Q: What does r2SCAN+U give for HfMgCu2O4 in C2/m, no. 12?
A: The G-modulus is 46 GPa and the Young's modulus (Y) is 124 GPa.

Task: estimate the r2SCAN meta-GGA result for HgAgLa2CsTe5 in P21/c, no. 14.
Answer: cell volume per atom 37 Å3/atom

Task: estimate the r2SCAN meta-GGA result for LuHfPt2Sn2 in I-42d.
Answer: density 12.23 g/cm³, formation energy with respect to competing phases 14 meV per atom, cohesive energy 5.86 eV/atom and electronic density of states at the Fermi level N(EF) 0.63 per eV per atom

Task: estimate the HSE06 hybrid DFT result for AlMg2AgTe4 in I-42m, no. 121.
Answer: calculated smallest direct band-gap energy Eg,dir 2.64 eV, calculated Eg^SOC 2.41 eV, density 4.46 g/cm³ and formation energy with respect to competing phases 3 meV per atom